Computed values

Ti4NiRh [P4/mmm]; AM05+SOC; density of states within about 0.2 eV of the Fermi energy: 0.713 states/eV per atom
Co2Cu3Al3 [Pmmm]; PBEsol; lowest Γ-point phonon frequency excluding acoustic modes (imaginary reported as negative): 109.3 cm-1
Cs3InF6 [I4/mmm]; r2SCAN; median of the optical transition energies: 13.94 eV
indium aluminum gallium antimonide InAl<sub>2</sub>Ga<sub>2</sub>Sb<sub>5</sub> [Cc]; r2SCAN; E<sub>form</sub>: -0.23 eV atom⁻¹
C<sub>14</sub>H<sub>12</sub>F<sub>12</sub>I<sub>2</sub>N<sub>2</sub> [P-1]; r2SCAN (remark: doubtful); reciprocal of the direction-averaged inverse hole effective mass: 6.246 m_0
barium calcium mercury arsenide BaCaHg<sub>2</sub>As<sub>2</sub> [P-3m1]; r2SCAN; density: 7.403 g/cm³; average nearest-neighbour interatomic distance: 3.028 Å; cell parameter a: 4.917 Å; lattice constant c: 7.803 Å; ⟨d⟩ from the Hg site to its 3 NNs: 2.853 Å
BeCdGeO<sub>4</sub> [I-4]; SevenNet-0+D3(BJ) (machine-learned potential); incompressibility: 92 GPa
iron oxide FeO<sub>4</sub> [I-42m]; rev-vdW-DF2; elastic constant C<sub>33</sub>: 25.16 GPa; elastic constant C<sub>44</sub>: 6.14 GPa; ν<sub>H</sub>: 0.319